Simulation summary

| compound | space group | functional | result |
|---|---|---|---|
| Cs₄Ta₂Ni₃Zn₂As₇ | P1 | r2SCAN+rVV10 | crystallographic density Dx 6.29 g/cm^3; energy relative to competing phases 65 meV per atom; crystal binding energy relative to isolated atoms 3.79 eV/atom; total density of states (TDOS) at EF 0.21 per eV per atom |
| ScZr₂VN₄ (scandium zirconium vanadium nitride) | Cmmm | r2SCAN | crystallographic density Dx 6.15 g/cm^3; crystal binding energy relative to isolated atoms 6.75 eV/atom; total density of states (TDOS) at EF 0.209 per eV per atom |
| CuIn₅Al₄F₃₀ (copper indium aluminum fluoride) | P-1 | r2SCAN+rVV10 | crystallographic density Dx 4.56 g/cm^3; energy relative to competing phases 5 meV per atom; crystal binding energy relative to isolated atoms 4.62 eV/atom |
| Fe₈MoO₃(PO₄)(P₂O₇)₃ | P1 | r2SCAN+U | crystallographic density Dx 3.98 g/cm^3; energy relative to competing phases 32 meV per atom |
| Sr2InAsO6 | P21/c | r2SCAN | crystallographic density Dx 6.22 g/cm^3; energy relative to competing phases 109 meV per atom; crystal binding energy relative to isolated atoms 4.90 eV/atom |
| AgS (silver sulfide) | Pnnm | r2SCAN+rVV10 | crystallographic density Dx 5.39 g/cm^3; energy relative to competing phases 123 meV per atom; crystal binding energy relative to isolated atoms 3.10 eV/atom |
| La-Ru compound La₃Ru | Pnma | r2SCAN | crystallographic density Dx 6.90 g/cm^3; energy relative to competing phases 25 meV per atom; crystal binding energy relative to isolated atoms 4.77 eV/atom; total density of states (TDOS) at EF 1.04 per eV per atom |
| Ho₂SiO₄Te | Pbcm | r2SCAN | crystallographic density Dx 7.89 g/cm^3; energy relative to competing phases 32 meV per atom |